Simulation summary

transition-state theory on rev-vdW-DF2 on r2SCAN+rVV10 geometries gives one Br atom on free-standing pristine monolayer 1H-MoS2 (remark: not checked against measurements; bonds of the sheet break open; new bonds form within the sheet; the top may be in a higher spin state; the atom probably desorbs more easily than it passes; rough, by a factor of ten or more; no tunnelling) a log10 k (k in s⁻¹) for crossing the sheet's penetration barrier at 25 °C, starting from the landing site of -128.9 and a log10 k (k in s⁻¹) for crossing the sheet's penetration barrier at 400 °C, starting from the landing site of -50.9. binary-encounter-Bethe (BEB) theory on G0W0 levels//ωB97X-D3(BJ) gives gaseous Al(OMe)2 (name: dimethoxoaluminium) (remark: not checked against measurements) a ⟨σ_ion v⟩ for Maxwellian electrons at kT_e = 2 eV of 4.1e-16 m³/s, a ⟨σ_ion v⟩ for Maxwellian electrons at kT_e = 3 eV of 2.9e-15 m³/s, a ⟨σ_ion v⟩ for Maxwellian electrons at kT_e = 5 eV of 1.8e-14 m³/s and a ⟨σ_ion v⟩ for Maxwellian electrons at kT_e = 10 eV of 8.8e-14 m³/s.